{"formula": "Si", "case": "interstitial Mg (Mg(i)), in its lowest form at each charge", "xc": "DD-r2SCAN", "(+/0) defect level above the top of the valence band [eV]": 1.09, "rate of change with pressure of E_T − E_V for the (+1/0) level [meV/GPa]": -13, "pressure coefficient of the energy separation from the (+1/0) level up to the CBM [meV/GPa]": -4, "expt.": "Si (Fd-3m): defect level below the conduction band 0.1075 eV (for Mg, donor, interstitial Mg(0))"}
{"formula": "GaN", "case": "In substituting for Ga next to a missing N atom (InGa–VN), net spin 1 μB at charge +2 and 0 μB at charge +1", "xc": "r²SCAN", "remark": "one charge would lose its carrier to a band; this method missed its lab check", "(2+/+) defect level above the top of the valence band [eV]": -0.42, "(2+/+) defect level below the bottom of the conduction band [eV]": 2.79}
{"formula": "Se_Zr defect in a free-standing 1T-ZrSe2 monolayer", "xc": "r2SCAN+rVV10 with spin–orbit coupling", "remark": "such values missed their lab check", "(2+/0) defect level above the top of the valence band [eV]": -0.73, "(2+/0) defect level below the bottom of the conduction band [eV]": 1.42, "absolute (+2/0) transition level (vacuum level = 0) [eV]": -6.56, "(0/2−) defect level above the top of the valence band [eV]": 0.93, "(0/2−) defect level below the bottom of the conduction band [eV]": -0.24, "absolute (0/-2) transition level (vacuum level = 0) [eV]": -4.90}
{"formula": "γ-InSe", "sg": "R3m", "case": "interstitial Mo", "xc": "DD-RSH-CAM", "remark": "a lower state may be missing; less sure for a partly filled d or f shell; a charge may not be stable; this method missed its lab check", "(3+/2+) defect level above the top of the valence band [eV]": 0.29, "(3+/2+) defect level below the bottom of the conduction band [eV]": 1.16}
{"formula": "Aurivillius-phase SrBi2Ta2O9", "sg": "Cmc2_1, no. 36", "case": "interstitial H (H(i))", "xc": "r2SCAN with HSE06 band edges", "remark": "a lower state may be missing; a charge may not be stable; the host's gap is unsure", "(+/−) defect level above the top of the valence band [eV]": 3.73, "(+/−) defect level below the bottom of the conduction band [eV]": 0.04}
{"formula": "zinc-blende Si0.5Ge0.5", "sg": "F-43m, no. 216", "case": "Ir substituting for Si (IrSi), an ordered alloy, in its lowest form at each charge", "xc": "r²SCAN", "remark": "the same atoms are lower as another defect; the spin is unsure; not checked against measurements", "acceptor ionization energy (0/−) [eV]": 0.73, "rate of change with pressure of E_T − E_V for the (0/-1) level [meV/GPa]": -3, "pressure coefficient of the energy separation from the (0/-1) level up to the CBM [meV/GPa]": -15}
{"formula": "C_S substitutional impurity in free-standing monolayer GeS with a puckered honeycomb lattice", "xc": "r2SCAN+rVV10 with spin–orbit coupling", "remark": "an unsure charge correction; such values missed their lab check", "(2+/+) defect level above the top of the valence band [eV]": -0.96, "(2+/+) defect level below the bottom of the conduction band [eV]": 2.92, "absolute (+2/+1) transition level (vacuum level = 0) [eV]": -6.30}
{"formula": "substitutional V on the S site in freestanding monolayer 2H-WS2", "xc": "r2SCAN+rVV10 with spin–orbit coupling", "remark": "such values missed their lab check", "(+/0) defect level above the top of the valence band [eV]": 0.11, "donor ionization energy (+/0) [eV]": 1.61, "absolute (+1/0) transition level (vacuum level = 0) [eV]": -5.62, "acceptor ionization energy (0/−) [eV]": 1.54, "(0/−) defect level below the bottom of the conduction band [eV]": 0.18, "absolute (0/-1) transition level (vacuum level = 0) [eV]": -4.19}
{"formula": "C_Se defect in a free-standing 1T-PtSe2 monolayer", "xc": "dielectric-dependent range-separated hybrid r2SCAN", "remark": "such values missed their lab check", "(+/0) defect level above the top of the valence band [eV]": 0.18, "donor ionization energy (+/0) [eV]": 2.30, "absolute (+1/0) transition level (vacuum level = 0) [eV]": -6.27, "acceptor ionization energy (0/−) [eV]": 2.15, "(0/−) defect level below the bottom of the conduction band [eV]": 0.33, "absolute (0/-1) transition level (vacuum level = 0) [eV]": -4.29}
{"formula": "monoclinic ZrO2", "sg": "P2_1/c, no. 14", "case": "interstitial H (H(i)), net spin 1 μB at charge 0 and 0 μB at charge -1, in a metastable form at charge 0", "xc": "DD-r2SCAN", "remark": "one charge is never the lowest (negative U)", "acceptor ionization energy (0/−) [eV]": 3.00, "(0/−) defect level below the bottom of the conduction band [eV]": 3.01}
{"formula": "C_Se substitutional impurity in unsupported 2D penta-PdSe2", "xc": "HSE", "remark": "a charge is only barely stable; such values missed their lab check", "acceptor ionization energy (0/−) [eV]": 2.19, "(0/−) defect level below the bottom of the conduction band [eV]": 0.02, "absolute (0/-1) transition level (vacuum level = 0) [eV]": -3.79}
{"formula": "2H-MoSe2", "case": "B substituting for Se (BSe)", "xc": "HSE", "acceptor ionization energy (0/−) [eV]": 0.23, "(0/−) defect level below the bottom of the conduction band [eV]": 1.19}